DFT results

alpha-quartz silica, carbon interstitial, charge 0, C1 symmetry, atom: the defect's C, with 1 O and 2 Si as neighbours by r²SCAN => maximum eigenvalue of the atom's 3×3 on-site Hessian block (all other atoms frozen) 70.5 eV/Å², middle eigenvalue of the on-site force-constant matrix with all other atoms held fixed 38.5 eV/Å², on-site force constant along the softest direction (all other atoms fixed) 11.5 eV/Å²
4H-SiC in P63mc, B on Si's site, 4H polytype, charge -1, C3v symmetry, atom: the defect's B, with 4 C as neighbours by r²SCAN => maximum eigenvalue of the atom's 3×3 on-site Hessian block (all other atoms frozen) 15.5 eV/Å², middle eigenvalue of the on-site force-constant matrix with all other atoms held fixed 15.4 eV/Å², on-site force constant along the softest direction (all other atoms fixed) 14.7 eV/Å²
wurtzite GaN in P63mc, Si on Ga's site next to interstitial N, charge 0, Cs symmetry, atom: the defect's Si, with 4 N as neighbours by r²SCAN => maximum eigenvalue of the atom's 3×3 on-site Hessian block (all other atoms frozen) 43.9 eV/Å², middle eigenvalue of the on-site force-constant matrix with all other atoms held fixed 30.5 eV/Å², on-site force constant along the softest direction (all other atoms fixed) 26.6 eV/Å²
beta-silicon nitride, complex formed by a hydrogen interstitial and a hydrogen interstitial, charge 0, C3h symmetry, atom: one of the defect's two H, with 1 H as neighbours by r²SCAN => maximum eigenvalue of the atom's 3×3 on-site Hessian block (all other atoms frozen) 37.0 eV/Å², middle eigenvalue of the on-site force-constant matrix with all other atoms held fixed 1.26 eV/Å², on-site force constant along the softest direction (all other atoms fixed) 1.23 eV/Å², harmonic ZPE(H) − ZPE(D) 59 meV
monoclinic hafnium oxide in #14, complex formed by a nitrogen interstitial and a nitrogen interstitial, charge +4, Ci symmetry, atom: one of the defect's two N, with 2 O, 1 N and 4 Hf as neighbours by r²SCAN => maximum eigenvalue of the atom's 3×3 on-site Hessian block (all other atoms frozen) 37.9 eV/Å², middle eigenvalue of the on-site force-constant matrix with all other atoms held fixed 28.9 eV/Å², on-site force constant along the softest direction (all other atoms fixed) 24.1 eV/Å²
α-Al2O3 in R-3c, C on O's site next to Si on Al's site, charge -1, C1 symmetry, atom: the defect's Si, with 1 C and 5 O as neighbours by r²SCAN => maximum eigenvalue of the atom's 3×3 on-site Hessian block (all other atoms frozen) 37.7 eV/Å², middle eigenvalue of the on-site force-constant matrix with all other atoms held fixed 20.0 eV/Å², on-site force constant along the softest direction (all other atoms fixed) 15.0 eV/Å²
w-aluminum nitride, complex formed by a missing nitrogen atom and a hydrogen interstitial, charge +2, C3v symmetry, atom: the defect's H, with 3 Al as neighbours by r²SCAN (remark: the H fills the vacancy) => maximum eigenvalue of the atom's 3×3 on-site Hessian block (all other atoms frozen) 3.13 eV/Å², middle eigenvalue of the on-site force-constant matrix with all other atoms held fixed 3.10 eV/Å², on-site force constant along the softest direction (all other atoms fixed) 2.69 eV/Å², harmonic ZPE(H) − ZPE(D) 48 meV
diamond cubic silicon, complex formed by a nitrogen substitutional and a nitrogen substitutional, charge 0, D3d symmetry, atom: one of the defect's two N, with 3 Si as neighbours by r²SCAN => maximum eigenvalue of the atom's 3×3 on-site Hessian block (all other atoms frozen) 19.5 eV/Å², middle eigenvalue of the on-site force-constant matrix with all other atoms held fixed 19.4 eV/Å², on-site force constant along the softest direction (all other atoms fixed) 6.19 eV/Å²
β-gallium oxide, complex formed by nitrogen replacing oxygen and a missing oxygen atom, charge -1, at a 4-fold site of O and a 3-fold site of O, C1 symmetry, atom: the defect's N, with 4 Ga as neighbours by r²SCAN => maximum eigenvalue of the atom's 3×3 on-site Hessian block (all other atoms frozen) 32.6 eV/Å², middle eigenvalue of the on-site force-constant matrix with all other atoms held fixed 17.8 eV/Å², on-site force constant along the softest direction (all other atoms fixed) 16.6 eV/Å²
zinc-blende SiGe in F-43m, interstitial F next to interstitial H, an ordered alloy, charge 0, C3v symmetry, atom: the defect's H, with 1 Ge and 1 Si as neighbours by r²SCAN => maximum eigenvalue of the atom's 3×3 on-site Hessian block (all other atoms frozen) 14.5 eV/Å², middle eigenvalue of the on-site force-constant matrix with all other atoms held fixed 0.78 eV/Å², on-site force constant along the softest direction (all other atoms fixed) 0.75 eV/Å², harmonic ZPE(H) − ZPE(D) 52 meV
disilicon dinitride oxide (Si2N2O) in #36, complex formed by carbon replacing nitrogen and a missing oxygen atom, charge 0, C1 symmetry, atom: the defect's C, with 3 Si as neighbours by r²SCAN => maximum eigenvalue of the atom's 3×3 on-site Hessian block (all other atoms frozen) 34.0 eV/Å², middle eigenvalue of the on-site force-constant matrix with all other atoms held fixed 33.2 eV/Å², on-site force constant along the softest direction (all other atoms fixed) 7.72 eV/Å²
IGZO (InGaZnO4) in #10, complex formed by antisite zinc on the gallium sublattice and a hydrogen interstitial, Ga and Zn ordered in rows, charge 0, Cs symmetry, atom: the defect's H, with 1 O as neighbours by r²SCAN => maximum eigenvalue of the atom's 3×3 on-site Hessian block (all other atoms frozen) 44.5 eV/Å², middle eigenvalue of the on-site force-constant matrix with all other atoms held fixed 2.66 eV/Å², on-site force constant along the softest direction (all other atoms fixed) 2.28 eV/Å², harmonic ZPE(H) − ZPE(D) 90 meV
carbon (C) in #227, complex formed by a silicon substitutional and a native carbon interstitial, charge -2, Cs symmetry, atom: the defect's C, with 3 C as neighbours by r²SCAN => maximum eigenvalue of the atom's 3×3 on-site Hessian block (all other atoms frozen) 101.7 eV/Å², middle eigenvalue of the on-site force-constant matrix with all other atoms held fixed 80.7 eV/Å², on-site force constant along the softest direction (all other atoms fixed) 6.34 eV/Å²
hafnon (hafnium silicate), complex formed by fluorine replacing oxygen and a missing hafnium atom, charge -3, Cs symmetry, atom: the defect's F, with 1 Si and 1 Hf as neighbours by r²SCAN => maximum eigenvalue of the atom's 3×3 on-site Hessian block (all other atoms frozen) 31.1 eV/Å², middle eigenvalue of the on-site force-constant matrix with all other atoms held fixed 5.96 eV/Å², on-site force constant along the softest direction (all other atoms fixed) 3.53 eV/Å²